First-principles data

rev-vdW-DF2 gives Ir(CH2CHCH2)(CO)3 adsorbed on Ir(211) precovered with 5.5 H per nm² (1.82 nm² cell) (remark: this method missed its lab check on clean surfaces; an adsorbed state may be short-lived; it may split as it lands) an E$_{ad}$ (negative = bound) of -3.10 eV and a change in adsorption energy relative to the clean surface (positive = weaker binding) of 0.87 eV.

r2SCAN+rVV10 gives a shorted capacitor of polar (Pca21) Hf0.5Zr0.5O2 (111) between Ru(0001) electrodes (6 cation planes thick, ordered alloy, hcp Ru strained to fit the film, abrupt single-domain model, polarization counted from cubic fluorite, with Pt in place of the metal of the electrode's first plane at its top interface, polarized toward the top interface) (remark: not checked against measurements) an out-of-plane electric field E$_{film}$ (negative if opposed to the polarization P) of 1.9 MV/cm.

ωB97M-V/C-PCM//B3LYP-D4 gives Si–Si oxidation by ClO⁻(aq) in silicon modeled as the SiH$_2$(OH)-SiH$_3$ cluster (3 further explicit waters, etchant at 1 mol/L, one-step oxidation) (remark: this method missed its lab check; the change with temperature is unreliable; only the oxidant's O transfer was searched, and its Cl transfer may be much faster) a log10 of the per-bond transition state theory rate in s⁻¹ at 80 °C in 1 M etchant of 6.1.

HSE06-D3(BJ)//r2SCAN+rVV10 gives the reaction Al* + 3 F* + DME(g) → Al vacancy + AlF3(DME)(g) (DME = 1,2-dimethoxyethane) at a top Al atom (originally bonded to 3 F and 3 O) on fluorinated α-Al$_2$O$_3$(0001) with 10.2 F/nm² (in a rebuilt form of the surface, 1.37 nm² cell) (remark: not checked against measurements; the surface has many rebuilt forms, and lower ones may exist) an overall ΔE per removed atom of 2.99 eV.

PBE0-D3(BJ)//ωB97X-D3(BJ) gives the homogeneous gas reaction in which Rh(CH$_2$CHCH$_2$)(CO)$_2$ oxidatively adds H$_2$S to afford RhH(CH$_2$CHCH$_2$)(SH)(CO)$_2$ (remark: the same calculation in ωB97M-V missed its lab check on transition metals' reaction enthalpies; a species has a lower, rearranged form; the path may end in a higher isomer of the product) a H(products) − H(reactants) at 298 K of 12.3 kJ/mol.

HISS gives a defect pair of a Mg-on-Si substitution and a Mg-on-Si substitution in 4H-SiC (on the hexagonal site of Si and the quasi-cubic site of Si, net spin 2 μB at charge 0 and 3 μB at charge -1, in a metastable form at charge 0) (remark: may be a broken-symmetry spin state; the spin is unsure) a mass-weighted lattice relaxation ΔQ between the 0 and -1 charge states of 0.86 amu^½ Å and a max. atomic displacement, 0/-1 of 0.08 Å.

DFT (r2SCAN) gives a Ga atom (bonded to 5 O; 3.90 Å from the defect) at an O vacancy holding one H (charge -1; as H on metal; the missing O was bonded to 3 Ga; nearest metals Ga at 1.6 Å, In at 2.2 Å, Ga at 2.3 Å, Ga at 2.9 Å and Ga at 3.4 Å) in amorphous indium gallium oxide with an atomic In:Ga ratio of 1:2 (remark: not checked against measurements; a learned potential made the glass; metals trap two of the electrons, and in HSE06 such forms are almost never as stable as charge +1; without the cell's charged background, about 0.2 eV higher per unit of positive charge; with the core hole its sign may differ) a ΔE$_B$(Ga 1s, initial state) with respect to the pristine-film Ga average of -0.16 eV and a Ga 1s binding energy shift in the initial-state approximation, relative to the same atom without the defect of -0.03 eV.

optB86b-vdW on r2SCAN geometries predicts that Ga migration by the vacancy mechanism in NbN (P-6m2) (on Nb's site, paired with a vacancy of Nb) (remark: not checked against measurements) has a solute–vacancy binding enthalpy at 0 K (positive when the pair is bound) of 0.35 eV.

harmonic transition-state theory on rev-vdW-DF2 gives the elementary step SiH$_2$Br$_2$* → SiHBr$_2$* + H* over the silicon-terminated (021) facet of C49-phase TiSi$_2$ (axis convention a < c < b) (remark: this method missed its lab check on barriers; the path may rise further; only an estimate, as no saddle converged) a base-10 logarithm of the forward reaction rate constant in s⁻¹ at 200 °C of 8.4, a base-10 logarithm of the forward reaction rate constant in s⁻¹ at 300 °C of 9.0, a base-10 logarithm of the forward reaction rate constant in s⁻¹ at 400 °C of 9.4, a log10(k$_{rev}$/s⁻¹) at 300 °C, per site at unit coverages of 0.3 and a log10 of the reaction probability per gas-surface collision at 300 °C of -4.1.

r2SCAN+rVV10 predicts that the reaction Hf* + F* + NH3(g) → Hf(NH2)* + HF(g) at a top Hf atom (originally bonded to 6 F; already out on the surface, 6.3 Å from its lattice site) on fluorinated (-111)-oriented slab of monoclinic HfO$_2$ with 18.3 × 10¹⁴ fluorine atoms per cm² (in a rebuilt form of the surface, 1.31 nm² cell) (remark: not checked against measurements; the surface has many rebuilt forms, and lower ones may exist; the surface is metastable, as it has a lower form) has a reaction energy of the ligand's uptake of 0.91 eV.

a collision-limit estimate on PBE0-D3(BJ) gives the gas-phase reaction W(CO)5(NH3) → W(CO)4(NH3) + CO (remark: not checked against measurements) an upper limit of log10 k∞ (k∞ in s⁻¹) at 200 °C of -2.0, an upper limit of log10 k∞ (k∞ in s⁻¹) at 300 °C of 1.5 and an upper limit of log10 k∞ (k∞ in s⁻¹) at 400 °C of 4.0.

DFT-PBEsol predicts that Ti diffusion along the coincidence interface of Ru(0001) with Ta-terminated WC-type TaN(0001) (matched at 16:13 surface cells, rotated by 13.9°, TaN strained by 2.2% and 2.2%) (remark: the same calculation in r2SCAN missed its lab check; an idealized interface) has an energy of Ti in the substitutional position above its ground-state configuration there of 0.00 eV and an energy of the Ti_Ru–v_Ru pair above the most favourable Ti configuration there of 1.51 eV.

r2SCAN+rVV10 with PBEsol's Born charges and ε∞ gives perovskite SrHfO$_3$ with 1 Bi and 1 Na both substituting for Sr per 8 formula units (lowest arrangement found, stress-free, space group P1, pseudocubic axes a ≤ b ≤ c, single domain at 0 K and fixed strain) (remark: not checked against measurements; functionals give different space groups; the cell is polar, so this may be a frozen ferroelectric's response) a c-axis large-signal dielectric constant κ for a ±1 MV/cm field swing of 42.4, a ΔP$_c$ at 1 MV/cm (E ∥ c, stiffer sense) of 2.96 μC/cm² and a stored energy density at 1 MV/cm along c (stiffer field polarity) of 1.46 J/cm³.

PW6B95-D3(BJ)//ωB97X-D3(BJ) gives the gas-phase abstraction Hf(CH3O)4 + Br → Hf(CH3O)3(HCHO) + HBr (remark: the same calculation in ωB97M-V missed its lab check on transition metals' reaction enthalpies) a H(products) − H(reactants) at 298 K of 25.9 kJ/mol.

DFT (r2SCAN) predicts that a Ga atom (bonded to 4 O; 2.70 Å from the defect) at interstitial H (charge -1; as H on metal; nearest metals In at 1.8 Å, In at 2.2 Å, Ga at 2.7 Å, Zn at 2.8 Å and Ga at 2.9 Å) in amorphous In-Ga-Zn oxide (In:Ga:Zn = 2:1:2) (remark: such values missed their lab check; a learned potential made the glass; usually not the lowest form at this charge) has a NQCC C_Q for Ga-71 of 21.1 MHz and a η$_Q$ of 0.54.

G0W0@ωB97X-D3(BJ)//ωB97X-D3(BJ) predicts that gaseous MnCp(NH2) (name: amido(cyclopentadienyl)manganese) (remark: not checked against measurements) has a binding energy of occupied level 19, counted from the highest, with levels of like energy grouped of 17.5 eV, a binding energy of occupied level 20, counted from the highest, with levels of like energy grouped of 18.0 eV, a binding energy of occupied level 21, counted from the highest, with levels of like energy grouped of 22.4 eV, a binding energy of occupied level 22, counted from the highest, with levels of like energy grouped of 24.9 eV and a binding energy of occupied level 23, counted from the highest, with levels of like energy grouped of 26.9 eV.

DD-RSH-CAM predicts that an Ir-on-Y substitution in bixbyite Y$_2$O$_3$ (on the 8a site with 6 O neighbours at a mean 2.28 Å) (remark: spin-orbit coupling matters here, and is left out; less sure for a partly filled d or f shell; the carriers may be the host's own; a charge may not be stable; the host's gap may be too wide) has a trap level E$_t$ − E$_v$ (-3/-4) of 6.45 eV and a trap depth E$_c$ − E$_t$ (-3/-4) of 0.63 eV.

r2SCAN on HSE06 geometries gives a S substitutional in diamond cubic Si (charge +1, spin 1/2, about Td symmetry, nucleus: Si with 4 Si at 2.34 to 2.37 Å, 2.34 Å from the atom with the most spin, mean of 12 alike) a net spin within the atom's Voronoi cell of 0.007 electrons.

DFT (r2SCAN) gives an O atom (bonded to 3 Ga; 2.55 Å from the defect) (the lower in coupling of 2 such) at an O vacancy holding one H (charge +1; as H on metal; the missing O was bonded to 3 Ga; nearest metals Ga at 1.9 Å, Ga at 2.1 Å, Ga at 2.1 Å, Ga at 3.0 Å and Ga at 3.2 Å) in amorphous Ga2O3 (remark: such values missed their lab check; a learned potential made the glass) a ¹⁷O quadrupolar coupling constant C_Q of 4.65 MHz and a η$_Q$ of 0.87.

DFT-PBEsol predicts that diffusion of Ta-site Ag via Ta vacancies in Ta (Im-3m, #229) (path: the lowest for long-range travel) (remark: this method missed its lab check) has a migration barrier at a hydrostatic volumetric strain of -1.5% of 1.051 eV, a migration barrier at a hydrostatic volumetric strain of +1.5% of 0.989 eV, a minimum hopping barrier among orientations at ε$_{biaxial}$ = -2% in the (110) plane of 0.972 eV, a minimum hopping barrier among orientations at ε$_{biaxial}$ = +2% in the (110) plane of 0.872 eV, an activation energy for migration in the most favorable orientation, uniaxially stressed along [100] to -1% strain of 1.032 eV and an activation energy for migration in the most favorable orientation, uniaxially stressed along [100] to +1% strain of 1.025 eV.

ωB97M-V//ωB97X-D3(BJ) gives the oxidative addition reaction RhCl₃ + GeH₄ → RhH(GeH₃)Cl₃ in the gas phase (remark: this method missed its lab check on transition metals' reaction enthalpies; a ground state's spin is unsure; a species has a lower, rearranged form) a H(products) − H(reactants) at 298 K of -84.2 kJ/mol, a free enthalpy of reaction Δ$_r$G at 100 °C and 1 bar of -32.8 kJ/mol, a free enthalpy of reaction Δ$_r$G at 200 °C and 1 bar of -18.9 kJ/mol, a free enthalpy of reaction Δ$_r$G at 300 °C and 1 bar of -5.4 kJ/mol and a free enthalpy of reaction Δ$_r$G at 400 °C and 1 bar of 8.0 kJ/mol.

LAK on r2SCAN geometries predicts that an O atom (bonded to 2 In and 2 Zn; 3.89 Å from the defect) at an O vacancy (charge +2; the missing O was bonded to 2 Ga and 2 Zn; nearest metals Ga at 1.7 Å, Zn at 2.1 Å, Ga at 2.5 Å, Zn at 2.7 Å and Ga at 3.1 Å) in InGaZnO$_4$ in a low-density amorphous state at 4.75 g/cm³ (remark: such values missed their lab check; a learned potential made the glass; includes a lasting rearrangement of the glass) has a ¹⁷O quadrupolar coupling constant C_Q of -2.48 MHz.

r2SCAN on r2SCAN+rVV10 geometries predicts that an O atom (in ClMoO2; bonded to Mo, and to 2 Mo of the surface) of the adsorbed product of the step MoO2Cl2 → MoO2Cl* + Cl* on Mo(110) with half a monolayer of O adsorbed at three-fold hollows in a (2×1) pattern (coverage 0.89 per nm²) (remark: the product may have lower forms) has a ground-state partial charge on O from Bader analysis of -1.02 e, a final-state Bader charge of O, including the core-hole charge of -0.73 e and an increase in the adsorbate's Bader electron population with the core hole (an overestimate of the charge transfer) of 0.83.

detailed balance with unit sticking on rev-vdW-DF2 predicts that Hdmap adsorbed on Al/Cu-terminated η2-CuAl(001) (axes b < c < a) (Hdmap: 1-dimethylamino-2-propanol) (remark: this method missed its lab check on binding energies) has a log10 of the desorption rate constant in s⁻¹ at 200 °C of 3.4, a log10 of the desorption rate constant in s⁻¹ at 300 °C of 6.0 and a log10 of the desorption rate constant in s⁻¹ at 400 °C of 7.8.